Simulation summary

compound & space group & method & result \\
\hline
Sc4Se5S & C2/m & r2SCAN & volumetric mass density 4.23 g/cm^3; decomposition energy (negative if stable) 91 meV atom⁻¹; energy of cohesion 5.09 eV per atom \\
Fe3SnSi & R-3m & r2SCAN & largest local moment 2.38 Bohr magnetons; volume magnetization μ_0M 1.04 T; Fermi-level spin polarization magnitude 15 %; ferromagnetic stabilization energy relative to the lowest competing magnetic order 10 meV per magnetic atom \\